Calculated properties

Q: What does DFT (PBEsol) give for Pt<sub>2</sub>LaSrP<sub>2</sub> (space group P-3m1) (remark: without LO-TO splitting)?
A: The ω<sub>max</sub>(Γ) is 303 cm^-1.